Simulation summary

According to TASK on r²SCAN+rVV10 geometries, a shorted capacitor of polar (Pca21) Hf0.5Zr0.5O2 (001) between W(110) electrodes (8 cation planes thick, ordered alloy, bcc W strained to fit the film, abrupt single-domain model, polarization counted from cubic fluorite, with Nb in place of all the outermost cations and 1/2 O added for each outermost cation at its top interface, polarized away from the top interface) (remark: not checked against measurements) has an E_z in the film (+z along the out-of-plane polarization) of 1.2 MV/cm. At the r²SCAN+rVV10 level, a zero-bias MIM junction of FE Hf0.5Zr0.5O2(111) (Pca2_1) with Ru(0001) on both sides (cation-ordered monodomain film of 6 cation layers, hcp Ru strained to the film lattice, sharp interfaces, P relative to cubic fluorite, top interface with 1/4 excess O per terminal cation, P toward the bottom electrode) (remark: not checked against measurements) shows an E_z in the film (+z along the out-of-plane polarization) of 1.0 MV/cm. According to TASK on r²SCAN+rVV10 geometries, a RuAl/Hf0.5Zr0.5O2/RuAl capacitor (polar Pca2_1 (001) film, (110) electrodes, short-circuited) (monodomain ordered-alloy ferroelectric 6 cation layers thick, CsCl-type RuAl constrained to its in-plane lattice, abrupt interfaces, polarization with respect to Fm-3m fluorite) (remark: not checked against measurements; the film is so thin that its interfaces distort its middle) has an E_z in the film (+z along the out-of-plane polarization) of -0.7 MV/cm. According to r²SCAN+rVV10, ferroelectric t-PbTiO3(001) (P4mm) between (001)-oriented platinum plates with no voltage across them (PbO-terminated film of 17 cation planes under -3% biaxial strain, fcc Pt electrodes coherently strained to the film, sharp interfaces, monodomain) (remark: not checked against measurements) has an E_z in the film (+z along the out-of-plane polarization) of -2.2 MV/cm. According to TASK on r²SCAN+rVV10 geometries, a shorted capacitor of polar (Pca21) HfO2 (001) between W(110) electrodes (6 cation planes thick, bcc W strained to fit the film, abrupt single-domain model, polarization counted from cubic fluorite) (remark: not checked against measurements; the film is so thin that its interfaces distort its middle) has an E_z in the film (+z along the out-of-plane polarization) of 2.3 MV/cm. According to r²SCAN+rVV10, a polar Pca2_1 Hf0.5Zr0.5O2(001) slab between the Ta faces of two TaC(111) electrodes shorted together (d = 8 cation planes, ordered cation sublattice, B1-phase TaC strained to be commensurate with the film, one domain, abrupt junctions, P referred to the cubic fluorite parent phase) (remark: not checked against measurements) has an E_z in the film (+z along the out-of-plane polarization) of 3.3 MV/cm. According to PBEsol on r²SCAN+rVV10 geometries, a polar Pca2_1 Hf0.5Zr0.5O2(001) slab between the Nb faces of two NbN(111) electrodes shorted together (d = 8 cation planes, ordered cation sublattice, B1-phase NbN strained to be commensurate with the film, one domain, abrupt junctions, P referred to the cubic fluorite parent phase) (remark: not checked against measurements; an electrode reconstructed; a band edge may be pinned at the Fermi level) has an E_z in the film (+z along the out-of-plane polarization) of -2.8 MV/cm.